Computed values

- Ba2SrAu (space group P4/mmm), Cs substituting for Ba, 1 in 16: MACE-MPA-0 (machine-learned potential) substitutional energy 0.80 eV
- HfZr3N2 (space group P-3m1), neutral Hf vacancy, 36-atom cell, from the pure elements: hybrid DFT (HSE06) (remark: doubtful: it includes the strain energy of another functional's geometry) formation energy E$_{f}$ 3.81 eV
- SrAl$_{2}$S$_{2}$Se$_{2}$ (space group Cccm, orthorhombic): DFT (r2SCAN) ρ 3.389 g/cm³, mean nearest-neighbor separation 2.429 angstrom, a-axis lattice constant 6.087 angstrom, lattice constant b 10.76 angstrom, c-axis lattice parameter 10.89 angstrom, Sr–neighbour distance averaged over the 8 closest atoms 3.219 angstrom
- wurtzite CdS (space group P63mc), Mo substituting for Cd, 1 in 18: r²SCAN0 (remark: doubtful) calculated widest DOS gap near the Fermi level E$_{F}$ 1.261 eV, total spin moment per cell 2 Bohr magnetons, largest atomic spin magnetic moment 2.314 Bohr magnetons; vs observed: undoped CdS (P63mc): band gap 2.4 eV (295 K)
- LuSc3In2F14 (space group Imm2): DFT (PBEsol) volume 14.7 Å³/atom
- Ti3TaW4 (space group Cmm2): MACE-MPA-0 (machine-learned potential) lowest optical phonon frequency at Γ (imaginary shown as negative) 34.75 cm-1
- U$_{2}$RuC$_{2}$ (001) (space group I4/mmm, tetragonal), 18.5 Å film: PBEsol+SOC γ$_{surf}$ 2.34 J/m^2
- Hf$_{3}$Ti$_{4}$N$_{7}$ (space group R$\bar{3}$m, rhombohedral): r²SCAN-L density of states within about 0.4 eV of the Fermi energy 0.380 states/eV per atom